Calculated properties

Task: estimate the LDA result for K5AuI4 (C2/m) (remark: doubtful: it includes the strain energy of another functional's geometry).
Answer: formation enthalpy -1.37 eV per atom

Q: What does WC give for HfAuGa (F-43m)?
A: The formation enthalpy is -0.53 eV per atom.

Q: What does SevenNet-0 (machine-learned potential) give for CrPb2 (I4/mmm) (remark: not the ground state)?
A: The formation enthalpy is 0.36 eV per atom.

Task: estimate the BEEF-vdW result for AgCu5 (P-62m).
Answer: formation enthalpy 0.07 eV per atom

Task: estimate the r2SCAN result for NaBe4Sb3 (R-3m).
Answer: formation enthalpy 0.07 eV per atom

Task: estimate the r2SCAN+SOC result for ZrTi5N6 (P4/mmm).
Answer: formation enthalpy -1.91 eV per atom

Task: estimate the BLYP+D3 result for CdGa4Sb4Te (R3m) (remark: doubtful: it includes the strain energy of another functional's geometry).
Answer: formation enthalpy -0.28 eV per atom

Q: What does r2SCAN+D3(BJ) give for Cs4Na2Li2TeSe3 (Fmm2) (remark: doubtful: it includes the strain energy of another functional's geometry)?
A: The formation enthalpy is -1.32 eV per atom.

Q: What does LDA give for CdMgZn3STe4 (Cm) (remark: doubtful: it includes the strain energy of another functional's geometry)?
A: The formation enthalpy is -0.54 eV per atom.

Q: What does r2SCAN+SOC give for Pt3Ag2Cu (P-3m1) (remark: doubtful: it includes the strain energy of another functional's geometry)?
A: The formation enthalpy is -0.10 eV per atom.

Task: estimate the PBEsol result for RbGeP (R3m).
Answer: formation enthalpy -0.27 eV per atom

Q: What does HSE06 give for Pt2AgCu5 (P4/mmm) (remark: doubtful: it includes the strain energy of another functional's geometry)?
A: The formation enthalpy is -0.12 eV per atom.

Task: estimate the revTPSS result for NaAuPbSe2 (P2/c) (remark: doubtful: it includes the strain energy of another functional's geometry).
Answer: formation enthalpy -0.52 eV per atom

Q: What does PBEsol give for Ca2Pd4SiGeAs2 (Amm2)?
A: The formation enthalpy is -0.81 eV per atom.

Task: estimate the PBEsol result for Ba4Ca4Ga3Sn (P1).
Answer: formation enthalpy -0.35 eV per atom

Q: What does SOGGA give for Ta4GaC2As (P-6m2)?
A: The formation enthalpy is -0.62 eV per atom.

Task: estimate the PBEsol result for BaMg2Zn2 (Cmmm).
Answer: formation enthalpy -0.06 eV per atom

Q: What does r2SCAN give for B7P2As3Sb2 (R3m)?
A: The formation enthalpy is 0.01 eV per atom.

Q: What does PBEsol give for Heusler NbRu2Ga?
A: The formation enthalpy is -0.50 eV per atom.

Q: What does PBEsol give for LiTaIrAl (F-43m)?
A: The formation enthalpy is -0.67 eV per atom.

Task: estimate the r2SCAN+D3(BJ) result for AgCuSn4 (P4/mmm).
Answer: formation enthalpy 0.11 eV per atom

Q: What does PBEsol give for Ra3BaO4 (Cmmm)?
A: The formation enthalpy is -2.41 eV per atom.

Q: What does PBEsol give for Cs2NaInBr6 (Fm-3m)?
A: The formation enthalpy is -1.54 eV per atom.

Q: What does PET-OMAD-S (machine-learned potential) give for BeAg2TiS4 (I-42m)?
A: The formation enthalpy is -0.71 eV per atom.

Task: estimate the SCAN result for Mo2GeSi3 (P4/mmm).
Answer: formation enthalpy -0.37 eV per atom

Q: What does PET-OMat-S (machine-learned potential) give for SrZnCu2As2 (P-3m1)?
A: The formation enthalpy is -0.39 eV per atom.

Task: estimate the rSCAN result for MgScAuPt (P4mm).
Answer: formation enthalpy -0.94 eV per atom

Q: What does r2SCAN+SOC give for PtAg2Cu4 (I4/mmm)?
A: The formation enthalpy is 0.12 eV per atom.

Task: estimate the PBEsol+D3(BJ) result for Cd3Al3Sb3S2O (Cm) (remark: doubtful: it includes the strain energy of another functional's geometry).
Answer: formation enthalpy -0.46 eV per atom

Q: What does SCAN give for PbCd4Se5 (Imm2) (remark: doubtful: it includes the strain energy of another functional's geometry)?
A: The formation enthalpy is -0.61 eV per atom.

Task: estimate the LDA result for Al4N3P (Cm).
Answer: formation enthalpy -1.14 eV per atom

Task: estimate the LDA result for Co3Ni2 (C2/m) (remark: doubtful: it includes the strain energy of another functional's geometry).
Answer: formation enthalpy 0.03 eV per atom